compound  case  method  remark  harmonic free energy of adsorption at 10 Pa (200 °C) [eV]  harmonic free energy of adsorption at 10 Pa (300 °C) [eV]  harmonic free energy of adsorption at 10 Pa (400 °C) [eV]
Si-terminated Mo5Si3(110) slab with adsorbed cyclo[CH2CH2CH2CHCH]  -  r2SCAN+rVV10//rev-vdW-DF2  the same calculation in rev-vdW-DF2 missed its lab check on binding energies  -0.30  -0.02  0.27
HI on Al-terminated γ-TiAl(110)  -  rev-vdW-DF2  this method missed its lab check on binding energies  0.74  0.95  1.15
Ru(cod)(CO)3 adsorbed on Ru(0001)  cod: 1,5-cyclooctadiene  r2SCAN+rVV10//rev-vdW-DF2  the same calculation in rev-vdW-DF2 missed its lab check on binding energies; a ligand is bound by another atom than usual  -3.20  -2.86  -2.52
adsorbed CH3CH2CH3 on the Mo–Si-terminated t-MoSi2(110) surface (t = tetragonal)  -  optB88-vdW//rev-vdW-DF2  the same calculation in rev-vdW-DF2 missed its lab check on binding energies  0.54  0.76  0.98
SiCl3OH adsorption on Ru/Si-terminated CsCl-type RuSi(110)  -  optB88-vdW//rev-vdW-DF2  the same calculation in rev-vdW-DF2 missed its lab check on binding energies  0.70  0.96  1.22
adsorbed IrI3 on the Si-terminated (011) facet of IrSi (axes chosen so that b < a < c)  -  rev-vdW-DF2  this method missed its lab check on binding energies  -3.82  -3.52  -3.22
MoO2Cl adsorbed on the Mo(111) surface  -  r2SCAN+rVV10//rev-vdW-DF2  the same calculation in rev-vdW-DF2 missed its lab check on binding energies  -5.95  -5.64  -5.33
atomic Cl adsorbed on Si-terminated C54-TiSi2(111)  -  r2SCAN+rVV10//rev-vdW-DF2  the same calculation in rev-vdW-DF2 missed its lab check on binding energies  -2.34  -2.14  -1.93
CH3CHCHC(CH3)O adsorbed on Al/Ir-terminated IrAl(110)  -  r2SCAN+rVV10//rev-vdW-DF2  the same calculation in rev-vdW-DF2 missed its lab check on binding energies  -0.64  -0.33  -0.02
adsorbed AlF2I on Al/Co-terminated CoAl(110)  -  optB88-vdW//rev-vdW-DF2  the same calculation in rev-vdW-DF2 missed its lab check on binding energies; a pose with a barely broken bond is lower; some starts fell apart, so it may be short-lived  -0.61  -0.34  -0.06
NO adsorbed on Ir(111)  -  RPBE//rev-vdW-DF2  the same calculation in rev-vdW-DF2 missed its lab check on binding energies  -0.30  -0.05  0.20
atomic Cl adsorbed on Ni/Si-terminated NiSi(010) (axes b < a < c)  -  rev-vdW-DF2  this method missed its lab check on binding energies  -2.64  -2.43  -2.23
adsorbed AlF on Al/Rh-terminated RhAl(110)  -  RPBE//rev-vdW-DF2  the same calculation in rev-vdW-DF2 missed its lab check on binding energies  -1.43  -1.19  -0.96
F adatom on Al-terminated RuAl(100)  -  optB88-vdW//rev-vdW-DF2  the same calculation in rev-vdW-DF2 missed its lab check on binding energies  -4.97  -4.77  -4.56
Al(C2H5)2Cl adsorbed on the Al-terminated Al3Ti(110) surface  -  optB88-vdW//rev-vdW-DF2  the same calculation in rev-vdW-DF2 missed its lab check on binding energies; some starts fell apart, so it may be short-lived  0.06  0.33  0.60
adsorbed NiCl2 on Al/Ni-terminated NiAl(110)  -  RPBE//rev-vdW-DF2  the same calculation in rev-vdW-DF2 missed its lab check on binding energies  -0.73  -0.48  -0.23
WOBr adsorbed on the W(110) surface  -  optB88-vdW//rev-vdW-DF2  the same calculation in rev-vdW-DF2 missed its lab check on binding energies  -5.14  -4.84  -4.54
CO2 adsorbed on N-terminated ε-TaN(10-11)  -  optB88-vdW//rev-vdW-DF2  the same calculation in rev-vdW-DF2 missed its lab check on binding energies  -1.40  -1.14  -0.89
surface-bound CH3CCH on (001)-oriented, Mo/N-terminated beta-phase Mo2N  -  RPBE//rev-vdW-DF2  the same calculation in rev-vdW-DF2 missed its lab check on binding energies  -0.32  -0.04  0.24
Al(CH3)2F adsorbed on the Al-terminated Al3Ta(110) surface  -  RPBE//rev-vdW-DF2  the same calculation in rev-vdW-DF2 missed its lab check on binding energies  0.65  0.94  1.22
adsorbed H2 on Co/Si-terminated CoSi2(110)  -  r2SCAN+rVV10//rev-vdW-DF2  the same calculation in rev-vdW-DF2 missed its lab check on binding energies  0.48  0.68  0.88
NO adsorbed on the Si-terminated Mo3Si(110) surface  -  RPBE//rev-vdW-DF2  the same calculation in rev-vdW-DF2 missed its lab check on binding energies  -0.66  -0.42  -0.19
BH3 adsorbed on Rh(211)  -  r2SCAN+rVV10//rev-vdW-DF2  the same calculation in rev-vdW-DF2 missed its lab check on binding energies; the slab's lower magnetic state isn't used  -1.91  -1.66  -1.42
SiCl4/TiSi(210) (Si termination, lattice parameters b < c < a)  -  rev-vdW-DF2  this method missed its lab check on binding energies  0.62  0.85  1.08
adsorbed CH3NCH2 on the Si-terminated (011) facet of PtSi (axes chosen so that b < a < c)  -  r2SCAN+rVV10//rev-vdW-DF2  the same calculation in rev-vdW-DF2 missed its lab check on binding energies  -0.96  -0.69  -0.43
CH3CH(CH3)NH2 adsorbed on Al-terminated θ-CuAl2(001)  -  r2SCAN+rVV10//rev-vdW-DF2  the same calculation in rev-vdW-DF2 missed its lab check on binding energies  0.03  0.29  0.54
N2 adsorbed at the Si-terminated (011) face of MnP-structured RhSi, with axes b < a < c  -  rev-vdW-DF2  this method missed its lab check on binding energies  0.76  0.92  1.09
SiCl3N(CH3)2 adsorbed on Co/Si-terminated CoSi(100)  -  rev-vdW-DF2  this method missed its lab check on binding energies; an adsorbed state has a lower form, perhaps behind a barrier  0.36  0.64  0.91
adsorbed C2H2 on Si/Ti-terminated Ti5Si3(0001)  -  r2SCAN+rVV10//rev-vdW-DF2  the same calculation in rev-vdW-DF2 missed its lab check on binding energies; run without spin, with rev-vdW-DF2's change with spin added; the program warned about an electronic state  -3.36  -3.10  -2.84